Simulation summary

Ni3CuAl6 (space group P3m1) by SevenNet-0 (machine-learned potential) → ΔEf -0.53 eV per atom
Ru2O5 (space group C2/m) by DFT-HSE06 (remark: doubtful: it includes the strain energy of another functional's geometry) → ΔEf -0.63 eV per atom
AsP (space group C2/m), atomically thin sheet, 1 layer by rVV10 → ΔEf 0.17 eV per atom
MgHgZnCdS4 (space group Cm) by PET-OMat-S (machine-learned potential) → ΔEf -0.74 eV per atom
IrPdZnSn (space group I-4m2) by DFT-HSE06 (remark: doubtful: it includes the strain energy of another functional's geometry) → ΔEf -0.45 eV per atom
Ba2IrCuO6 (space group I4/m) by DFT-r2SCAN (remark: doubtful: it includes the strain energy of another functional's geometry) → ΔEf -1.74 eV per atom
WMoO6 (space group Pm) by r2SCAN+rVV10 → ΔEf -2.19 eV per atom
Mg4Co3RhSi2 (space group Amm2) by DFT (LDA) (remark: doubtful: it includes the strain energy of another functional's geometry) → ΔEf -0.38 eV per atom
Hf3NbAl2 (space group P-3m1) by r2SCAN+D3(BJ) → ΔEf -0.33 eV per atom
Ti5Co7 (space group P-3m1) by DFT-r2SCAN (remark: doubtful) → ΔEf -0.23 eV per atom
RuRh2Co2Al5 (space group Cm) by DFT-HSE06 (remark: doubtful: it includes the strain energy of another functional's geometry) → ΔEf -0.93 eV per atom
La4AsTe3 (space group R-3m) by SG4 (remark: doubtful: it includes the strain energy of another functional's geometry) → ΔEf -1.60 eV per atom